Computed values

RPBE run on Cu [Fm-3m], tensile loading in the [111] direction, uniaxial stress state (remark: not checked against measurements; in r2SCAN an instability sets in before the peak) finished: engineering tensile strain at the peak stress = 22.5 %
RPBE run on Al [Fm-3m], tensile loading in the [111] direction, uniaxial stress state (remark: not checked against measurements; in r2SCAN an instability sets in before the peak) finished: engineering tensile strain at the peak stress = 30 %